DFT results

## CGa3Ta4W [P6322]
r²SCAN results
volume: 14.8 Å³ per atom

## Sb2Zn [P41212], temperature: 300
Boltzmann equation in r2SCAN+rVV10 results
mean lattice thermal conductivity at 300 K by the Boltzmann equation in r2SCAN: 6.28 W/(m K)
lattice thermal conductivity in its worst direction at 300 K by the Boltzmann equation in r2SCAN: 5.07 W/(m K)
ratio of the best direction's lattice thermal conductivity to the worst's at 300 K by the Boltzmann equation in r2SCAN: 1.36
mean width of the phonons, as a share of their frequency, at 300 K by the Boltzmann equation in r2SCAN: 0.86 %
share of the lattice thermal conductivity that is tunnelling between modes at 300 K by the Boltzmann equation in r2SCAN: 1.65 %

## Pb4PoTe3 [Pm-3m]
r2SCAN, of the electrons alone, at long wavelengths results
birefringence: 0.000
refractive index: 5.122

## AsHTh [P63/mmc]
r²SCAN results
energy of formation: -1.30 eV per atom

## MgS3Sc2(103) slab [Immm]
r2SCAN+rVV10 results
work function: 2.57 eV

## CdGa2Mg2Sb2Se3 [Imm2]
r²SCAN results
net moment: 0.00 μB per atom

## Pt3RhW2 [Cm]
r²SCAN results
shear modulus: 155 GPa
Young's modulus: 399 GPa

## Ga24N26O4Zn7(010) slab [Imm2]
r²SCAN results
ionization potential: 4.23 eV